First-principles data

- Ca2SnSe4 (010) surface (Pbam, orthorhombic), d_slab = 5.8 Å: r2SCAN+SOC ionization potential (IP) 5.32 eV
- SrCO3 (010) surface (P2_1/m, monoclinic), d_slab = 10.1 Å: DFT (r2SCAN) ionization potential (IP) 6.32 eV